First-principles data

We ran PBEsol on HSE06 geometries on the N-Al pair (NO–AlHf) in ferroelectric orthorhombic HfO2 (charge +1, spin 1/2, on the O site with 3 Hf at a mean 2.10 Å, about C1 symmetry, nucleus: Hf with 7 O at 2.09 to 2.29 Å, 3.12 Å from the atom with the most spin) (remark: the electron may be partly the host's own; the isotropic part lacks core polarization) and found that its A_iso(¹⁷⁷Hf) is 26.7 MHz and its ¹⁷⁷Hf dipolar HFC A_dip (A∥ = A_iso + 2A_dip) is 2.68 MHz.